Calculated properties

- α-cristobalite SiO2(101) with 4.9 single silanols per nm², band of the antisymmetric C-H stretch of CH3 bonded to N (the higher in wavenumber of 2 such; 6 modes per cell) at the reacting site after the step B-O-H* + Hf(NMe2)4 → B-O-Hf(NMe2)3* + HNMe2 (earlier: BCl3 binds at O-H and loses Cl as HCl, then H2O replaces the grafted group's Cl with OH, releasing HCl (twice)), 1.6 nm² cell: r²SCAN+rVV10 (remark: not checked against measurements; the product may have lower forms) infrared intensity (per cell, field normal to the surface) 34 km/mol